Calculated properties

Crystal & Symmetry & Case & Method & Remark & Result \\
\hline
(11-20)-oriented hexagonal lutetium scandium oxide surface & P6_3/mmc & 3.5 Å film & PBEsol & - & ionization potential (IP) 5.64 eV \\
cubic Al2Ta3C & P4_132 & Si_Al, 1 in 8 & BLYP & doubtful: it includes the strain energy of another functional's geometry & ΔE_sub 0.80 eV \\